Computed values

AuLiC2 (space group P-6m2, #187) by r²SCAN => formation enthalpy 0.2 eV/atom
NiSi3P4 (space group P-43m) by r²SCAN => formation enthalpy -0.3 eV/atom
InMgLi2 (space group Fm-3m, #225) by r²SCAN => formation enthalpy -0.3 eV/atom
AuPO4 (space group C2/c, #15) by r2SCAN+rVV10 => formation enthalpy -1.5 eV/atom